DFT results

Crystal	System	Functional	Remark	Energy relative to the polar orthorhombic Pca2_1 phase [meV per formula unit]
antipolar o-ZrO₂ (Pbca) with 6.25% Lu cation substitution compensated by 1.56% vacancies on the O sublattice	fully relaxed, single Zr₃₀Lu₂O₆₃ SQS	LDA	not checked against measurements	-9.2
tetragonal (P42/nmc) phase of HfO₂ doped with Sc on 18.8% of cation sites, with 4.69% of the O sites vacant for charge compensation	fully relaxed, single Hf₂₆Sc₆O₆₁ SQS	r²SCAN	the same calculation in r2SCAN+rVV10 missed its lab check; the polar phase is strongly distorted; a more distorted form of the stress-free polar phase is lower; the tetragonal cell is distorted, and is tetragonal only on average; nearer to cubic than to tetragonal	-31.9
HfO₂:Si (non-polar orthorhombic, Pbcn) with Si at 6.25% of cation sites and 1.56% uncompensated vacancies on the O sites	fully relaxed, single Hf₃₀Si₂O₆₃ SQS	HSE06 on r²SCAN+rVV10 geometries	not checked against measurements	5.7
antipolar o-ZrO₂ (Pbca) with 12.5% Lu cation substitution compensated by 3.12% vacancies on the O sublattice	fully relaxed, single Zr₂₈Lu₄O₆₂ SQS	r²SCAN+rVV10	not checked against measurements	-11.0
antipolar o-HfO₂ (Pbca) with 6.25% Y cation substitution compensated by 1.56% vacancies on the O sublattice	fully relaxed, single Hf₃₀Y₂O₆₃ SQS	GGA-PBEsol	not checked against measurements	-10.2
tetragonal (P42/nmc) HfO2 with W on 6.25% of the cation sites and compensating vacancies on 3.12% of the cation sites	stress-free, one quasi-random Hf29W2O64 cell	GGA-PBEsol	the same calculation in r2SCAN+rVV10 missed its lab check; the tetragonal cell is distorted, and is tetragonal only on average	27.3
tetragonal (P42/nmc) HfO2 with Gd on 3.12% of the cation sites and F on 1.56% of the anion sites	stress-free, one quasi-random Hf31GdO63F cell	r²SCAN+rVV10	this method missed its lab check	77.9
tin-doped monoclinic Hf₀.₅Zr₀.₅O₂, S.G. P21/c, 6.25% cation-site doping, 1.56% of O sites vacant and uncompensated	fully relaxed, single Hf₁₅Zr₁₅Sn₂O₆₃ SQS	LDA	not checked against measurements	-29.9